VCo2Si in Fm-3m by LDA -> calculated energy band gap 0.00 eV